formula; case; theory; remark; result
α-cristobalite SiO2(101) with 4.9 single silanols per nm²; "band of the O-H stretch of weakly hydrogen-bonded OH bonded to Si (the lower in wavenumber of 2 such; one mode per cell) at the reacting site before the step O-MoCl4* + H2O → O-MoCl3(OH)* + HCl (earlier: MoCl5 binds at O-H and loses Cl as HCl), 1.6 nm² cell"; DFT-PBEsol; such values missed their lab check in r2SCAN+rVV10; harmonic vibrational wavenumber ν̃ 3428 cm^-1
otherwise H-covered Si(001)-2×1; "band of the Si-Cl stretch of Cl bonded to Si (mixed with the motion of the slab's own bonds; 2 modes per cell) at the reacting site after the step SiH2Cl2(g) → SiH2Cl* + Cl* (at the two atoms of one dimer (bare Si and bare Si)), 2.4 nm² cell"; rev-vdW-DF2; the product may have lower forms; harmonic freq. (intensity-weighted avg.) 515 cm^-1